Calculations on Br substituting for Te (site 6 of 6) in HfMo3Se2Te6 (space group P3m1) (1 in 24) with rVV10 yield an average DOS within approximately ±0.4 eV of the Fermi level of 0.272 states/eV per atom.